First-principles data

Task: estimate the optB88-vdW result for BaPdZn$_2$ [R$\bar{3}$m] ((0001) biaxial strain, ε = +1.2%) (remark: without LO-TO splitting).
Answer: highest Γ-point phonon frequency 182 cm⁻¹

Task: estimate the r²SCAN+D3(BJ) result for Al4SeS3Cl4 [P3m1].
Answer: mean atomic volume 23.9 Å³ per atom

Task: estimate the r²SCAN result for Zr3Mg2 [R-3m] (on the lattice of Ti3Mg2) (remark: without LO-TO splitting).
Answer: highest Γ-point phonon frequency 368 cm⁻¹

Q: What does rev-vdW-DF2 give for LiO2Cl [Cmcm] (at 2 GPa)?
A: The computed band gap is 1.86 eV.

Task: estimate the GGA-PBEsol result for Cu$_2$NiPt [P4/mmm] (remark: without LO-TO splitting).
Answer: highest Γ-point phonon frequency 253 cm⁻¹

Task: estimate the PET-OMat-S+D3(BJ) (machine-learned potential) result for Ba4SbBr5 [Immm].
Answer: G$_{VRH}$ 10.72 GPa, Young's modulus (Voigt–Reuss–Hill average) 27.71 GPa, ω$_{max}$(Γ) of the simulation cell 129.3 cm⁻¹, ν$_H$ 0.293, longitudinal wave speed c$_L$ in a polycrystal 2.935 km/s and transverse wave speed c$_T$ in a polycrystalline solid 1.588 km/s

Task: estimate the HSEsol result for Zr$_3$Mo [Imma].
Answer: mean atomic volume 20.4 Å³ per atom

Q: What does GFN1-xTB (tight binding) give for ordered MoS$_{1.5}$Se$_{0.5}$ [Pm] (remark: doubtful: it relaxed to a cell whose proportions differ from the given one's by over 8%)?
A: The mean atomic volume is 18.2 Å³ per atom.